Mo₃NbS₄Se₄ (space group #187), Cl_Se (next to 3 Nb), on 1 of 16 sublattice sites
functional: BEEF-vdW
near-Fermi-level density of states (DOS, window half-width ≈ 0.4 eV): 0.207 states/eV per atom

A15 Nb3Ga (space group Pm-3n)
functional: MS-B86bl
near-Fermi-level density of states (DOS, window half-width ≈ 0.4 eV): 1.232 states/eV per atom

Au₈CaNi₄ (space group #12)
functional: r2SCAN+rVV10
near-Fermi-level density of states (DOS, window half-width ≈ 0.4 eV): 0.735 states/eV per atom

Co₄Ni₃ (space group #176)
functional: r2SCAN meta-GGA
near-Fermi-level density of states (DOS, window half-width ≈ 0.4 eV): 0.881 states/eV per atom
spin polarization near EF: -67.52 %
maximum local spin moment: 1.932 μ_B

BY (space group #63)
functional: HSE06 hybrid DFT
near-Fermi-level density of states (DOS, window half-width ≈ 0.4 eV): 0.528 states/eV per atom

AgAl₁₂Cu₃ (space group #69), Au_Cu (next to 4 Ag and 8 Al), on 1 of 6 sublattice sites
functional: DFT (PBEsol)
remark: doubtful: it relaxed to a cell whose proportions differ from the given one's by over 8%
near-Fermi-level density of states (DOS, window half-width ≈ 0.4 eV): 0.294 states/eV per atom

Se₄V₅ (space group #87), Si_V (12-fold site), dopant: Si, 20%
functional: WC
near-Fermi-level density of states (DOS, window half-width ≈ 0.4 eV): 0.699 states/eV per atom

Ca₂Pt₄SnZn₃ (space group #115)
functional: DFT (PBEsol)
near-Fermi-level density of states (DOS, window half-width ≈ 0.4 eV): 0.360 states/eV per atom

Hf2Zr2WC5 (space group R3m)
functional: r2SCAN-L
near-Fermi-level density of states (DOS, window half-width ≈ 0.4 eV): 0.214 states/eV per atom

BaNi2Cu3 (space group Cmcm), Mn substituting for Ni, 1 in 8
functional: SCAN+rVV10
near-Fermi-level density of states (DOS, window half-width ≈ 0.4 eV): 0.557 states/eV per atom
spin polarization near EF: -22.46 %
total spin magnetic moment of the cell: 6.439 μ_B
maximum local spin moment: 3.944 μ_B

Ti2ZrMoC4 (space group R3m), neutral Mo-on-Zr antisite, 32-atom cell
functional: r2SCAN meta-GGA
near-Fermi-level density of states (DOS, window half-width ≈ 0.4 eV): 0.298 states/eV per atom

Ag₂Mg₅Zn (space group #55), Cd_Zn, on 1 of 4 sublattice sites
functional: DFT-LDA
near-Fermi-level density of states (DOS, window half-width ≈ 0.4 eV): 0.283 states/eV per atom